| Compound | Symmetry | Method | Result |
|---|---|---|---|
| Nb2WMo2 | Cmcm | r2SCAN | mean Bader basin volume (Nb) 14.7 Å³; mean Bader basin volume (W) 18.9 Å³; mean Bader basin volume (Mo) 17.2 Å³ |
| LuNiZn4 | P-6m2, #187 | r2SCAN | energy of formation -0.35 eV/atom |
| Ag2InAlTe4 | I-4, #82 | r2SCAN+rVV10 | elastic constant (C11) 60.4 GPa; elastic constant (C12) 40.1 GPa; elastic constant (C13) 41.2 GPa; elastic constant (C33) 57.3 GPa; elastic constant (C44) 20.8 GPa; elastic constant (C66) 21.0 GPa |
| Rb3Mg2I2Br5 | I4/mmm, #139 | HSE06 | calculated band gap 4.09 eV |
| LiNdGe2 | Pnma, #62 | r2SCAN | wavelength (dip in reflectance) 690 nm; reflectance (dip in reflectance) 44 % |
| Ca3PdGa3Sn2 | P-62m, #189 | r2SCAN | quadrupole coupling size (Pd) 34.5 MHz; highest NQR line (Pd) 10.4 MHz; field gradient Vzz (Ga) -5.45 ×10²¹ V/m²; field gradient's asymmetry (Ga) 0.04; quadrupole coupling size (Ga) 22.5 MHz; highest NQR line (Ga) 11.3 MHz |
| CuAu2InTe4 | I-42m, #121 | r2SCAN+rVV10 | unscreened plasma energy of free electrons 3.57 eV; least unscreened plasma energy over polarisations 3.39 eV; lowest plasmon 1.71 eV; width of clear window above plasmon 0.00 eV; sunlight absorbed by an opaque piece 58 %; daylight through a 10 nm film 63 % |
| KCuCoBr5 | C2/c, #15 | HSE06 | calculated least direct gap 1.94 eV |
| Y2Pt3ZnSi4 | P-4m2, #115 | r2SCAN | plasma frequency 4.93 eV; rms Fermi velocity 7.66 ×10⁵ m/s; resistivity times mean free path 16.1 ×10⁻¹⁶ Ω m²; lowest plasma frequency 2.97 eV; highest plasma frequency 5.66 eV; resistivity times mean free path along best axis 12.4 ×10⁻¹⁶ Ω m² |
| CoPtZn6 | Fmmm, #69 | r2SCAN | states at the Fermi level per eV per atom of its element (Co 3d) 0.41; states at the Fermi level per eV per atom of its element (Pt 5d) 0.12; states at the Fermi level per eV per atom of its element (Zn 3d) 0.008 |
| Mn2FeAl | Pmmm, #47 | r2SCAN | calculated band gap 0.00 eV |
| CsV2MoO8 | P-1 | r2SCAN+U shifted to the HSE06 gap | refractive index at 589 nm (at 54° from a) 1.98; refractive index at 589 nm (at 13° from c) 2.28; refractive index at 589 nm (at 26° from b) 2.30 |
| Zr6CuAg | I4/mmm, #139 | r2SCAN | shear modulus 45.3 GPa; Young's modulus 119 GPa; Poisson ratio 0.31; density 7.11 g/cm³; hydrostatic bulk modulus 105 GPa; universal anisotropy index 0.85 |
| Y6Rh2N | P2_1/c, #14 | r2SCAN | resistivity times mean free path along worst axis 33.8 ×10⁻¹⁶ Ω m² |
| HfZn8 | I4/mmm, #139 | r2SCAN | permittivity at 633 nm (ε1) -6.8; permittivity at 633 nm (ε2) 32 |
| LiTaSiO5 | P2_1/c, #14 | r2SCAN | nearest neighbours (Si–O) 1.62 Å; nearest neighbours (Ta–O) 1.89 Å; nearest neighbours (Li–O) 1.93 Å |